## La-Zr-Ir compound LaZr2Ir2 [No. 139], 2 GPa
r2SCAN results
electronic DOS in a window of about ±0.2 eV centered on the Fermi energy: 0.695 states/eV per atom

## Sc-Hf-Au compound ScHfAu2 [No. 225]
HSE06 results
electronic DOS in a window of about ±0.2 eV centered on the Fermi energy: 0.628 states/eV per atom
average Fermi velocity: 5.260 10⁵ m/s

## α-wolfram
rSCAN results
electronic DOS in a window of about ±0.2 eV centered on the Fermi energy: 0.403 states/eV per atom
average Fermi velocity: 8.492 10⁵ m/s

## Al2B2N2SbAs [No. 8], cell parameters taken from Ga2B2N2SbAs
vdW-DF-cx results
electronic DOS in a window of about ±0.2 eV centered on the Fermi energy: 0.050 states/eV per atom

## PtCo2Pd [P4mm]
HLE17 results
electronic DOS in a window of about ±0.2 eV centered on the Fermi energy: 0.797 states/eV per atom
average Fermi velocity: 3.920 10⁵ m/s
near-E_F spin polarization: -67.48 %
maximum atom-resolved spin moment: 1.875 μ_B

## La-Pd-Zn compound LaPd4Zn [No. 65], (100)-plane biaxial strain: -1.5%
HSE06 results
electronic DOS in a window of about ±0.2 eV centered on the Fermi energy: 0.271 states/eV per atom
strain energy: 5.144 meV/atom
mean in-plane stress σ_∥ (positive = tensile): -3.115 GPa

## Ba-Pt-Tl-Sn compound BaPtTlSn2 [No. 44]
optB88-vdW results
electronic DOS in a window of about ±0.2 eV centered on the Fermi energy: 0.459 states/eV per atom

## Ru3TiC2N2 [No. 139]
HSE12s results
electronic DOS in a window of about ±0.2 eV centered on the Fermi energy: 0.536 states/eV per atom

## ordered Ta1.5Nb2.5Au [No. 38], 4 GPa
N12 results
electronic DOS in a window of about ±0.2 eV centered on the Fermi energy: 0.885 states/eV per atom

## Pb3Si2 (lead silicide) [No. 166]
PBEsol results
electronic DOS in a window of about ±0.2 eV centered on the Fermi energy: 0.165 states/eV per atom
isotropic shear modulus μ (Hill approximation): 19.57 GPa
Young's modulus (Voigt–Reuss–Hill average): 50.73 GPa
stiffness matrix element C11: 71.03 GPa
stiffness matrix element C12: 27.11 GPa
stiffness matrix element C13: 24.63 GPa

## WC-type hafnium monosulfide
TM results
electronic DOS in a window of about ±0.2 eV centered on the Fermi energy: 0.061 states/eV per atom

## La-Y-Au-Zn compound LaYAuZn [No. 216]
PBEsol+SOC results
electronic DOS in a window of about ±0.2 eV centered on the Fermi energy: 0.873 states/eV per atom
average Fermi velocity: 3.763 10⁵ m/s
isotropic shear modulus μ (Hill approximation): 23.34 GPa
Young's modulus (Voigt–Reuss–Hill average): 63.17 GPa
stiffness matrix element C11: 95.64 GPa
stiffness matrix element C12: 59.83 GPa

## GeB [Iba2]
HSE06 results
electronic DOS in a window of about ±0.2 eV centered on the Fermi energy: 0.103 states/eV per atom

## Y-Cu-Ga compound Y2CuGa [No. 225]
PBEsol results
electronic DOS in a window of about ±0.2 eV centered on the Fermi energy: 0.816 states/eV per atom
average Fermi velocity: 2.320 10⁵ m/s
isotropic shear modulus μ (Hill approximation): 36.59 GPa
Young's modulus (Voigt–Reuss–Hill average): 94.41 GPa
stiffness matrix element C11: 112.7 GPa
stiffness matrix element C12: 56.19 GPa

## TiSi3Ge4 [Pm]
LDA results
electronic DOS in a window of about ±0.2 eV centered on the Fermi energy: 0.364 states/eV per atom

## Ba-Sr-Ca-Pt compound BaSr2CaPt [No. 123]
r2SCAN results
electronic DOS in a window of about ±0.2 eV centered on the Fermi energy: 0.689 states/eV per atom
orientationally averaged unscreened plasma frequency: 2.555 eV
(ρλ)_avg over directions: 32.72 10⁻¹⁶ Ω m²

## CsVSe2 (cesium vanadium selenide) [No. 15]
v2-sregTM results
electronic DOS in a window of about ±0.2 eV centered on the Fermi energy: 0.674 states/eV per atom
near-E_F spin polarization: -39.71 %
maximum atom-resolved spin moment: 0.952 μ_B

## Al-Tl-Bi compound AlTlBi2 [No. 122]
rev-vdW-DF2 results
electronic DOS in a window of about ±0.2 eV centered on the Fermi energy: 0.123 states/eV per atom

## D022 Ni3V, (001)-plane biaxial strain: -1.5%
TM results
electronic DOS in a window of about ±0.2 eV centered on the Fermi energy: 0.664 states/eV per atom
average Fermi velocity: 2.814 10⁵ m/s
strain energy: 5.581 meV/atom
mean in-plane stress σ_∥ (positive = tensile): -5.319 GPa

## Heusler InCu2Ti
PBEsol results
electronic DOS in a window of about ±0.2 eV centered on the Fermi energy: 0.478 states/eV per atom
average Fermi velocity: 4.445 10⁵ m/s
orientationally averaged unscreened plasma frequency: 4.385 eV
(ρλ)_avg over directions: 12.22 10⁻¹⁶ Ω m²

## BaNiSn2 [R-3m]
r2SCAN results
electronic DOS in a window of about ±0.2 eV centered on the Fermi energy: 0.416 states/eV per atom
average Fermi velocity: 5.867 10⁵ m/s
orientationally averaged unscreened plasma frequency: 3.989 eV
ω_p (basal plane): 4.479 eV
free-carrier plasma energy in the c direction: 2.761 eV
(ρλ)_avg over directions: 20.36 10⁻¹⁶ Ω m²

## nickel trialuminide [No. 12]
vdW-DF2 results
remark: doubtful: it relaxed to a cell whose proportions differ from the given one's by over 8%
electronic DOS in a window of about ±0.2 eV centered on the Fermi energy: 0.401 states/eV per atom
average Fermi velocity: 7.270 10⁵ m/s

## molybdenum mononitride [No. 194]
HISS results
electronic DOS in a window of about ±0.2 eV centered on the Fermi energy: 0.245 states/eV per atom

## Zr-Mo-Ir compound Zr3MoIr2 [No. 65], cell parameters taken from Ti3MoIr2
mBEEF results
electronic DOS in a window of about ±0.2 eV centered on the Fermi energy: 0.402 states/eV per atom

## L12 titanium trialuminide [No. 221], uniaxial strain ε = +0.5% along [110]
vdW-DF3-opt1 results
electronic DOS in a window of about ±0.2 eV centered on the Fermi energy: 0.589 states/eV per atom
average Fermi velocity: 5.177 10⁵ m/s
strain energy: 0.225 meV/atom
longitudinal stress in uniaxial tension (+) or compression (−): 0.909 GPa

## Pt-Al-Sn compound PtAl4Sn [No. 123]
rev-vdW-DF2 results
electronic DOS in a window of about ±0.2 eV centered on the Fermi energy: 0.286 states/eV per atom

## TaAg2In [P2/m]
BEEF-vdW results
electronic DOS in a window of about ±0.2 eV centered on the Fermi energy: 0.588 states/eV per atom
average Fermi velocity: 3.626 10⁵ m/s

## Ti3SeS [No. 63]
GFN1-xTB (tight binding) results
electronic DOS in a window of about ±0.2 eV centered on the Fermi energy: 2.484 states/eV per atom

## Y-Ag-Ga compound YAg2Ga2 [No. 139]
HSE12s results
electronic DOS in a window of about ±0.2 eV centered on the Fermi energy: 0.435 states/eV per atom

## HfZrCO [P4/mmm]
optB88-vdW results
electronic DOS in a window of about ±0.2 eV centered on the Fermi energy: 0.354 states/eV per atom
average Fermi velocity: 7.628 10⁵ m/s

## LiInTe2 [R-3m]
LDA (VWN) results
electronic DOS in a window of about ±0.2 eV centered on the Fermi energy: 0.310 states/eV per atom
average Fermi velocity: 3.293 10⁵ m/s

## Hf-Ag-Zn compound HfAgZn2 [No. 225]
LDA results
electronic DOS in a window of about ±0.2 eV centered on the Fermi energy: 0.448 states/eV per atom
average Fermi velocity: 5.239 10⁵ m/s
isotropic shear modulus μ (Hill approximation): 42.91 GPa
Young's modulus (Voigt–Reuss–Hill average): 116.4 GPa
stiffness matrix element C11: 158.4 GPa
stiffness matrix element C12: 123.8 GPa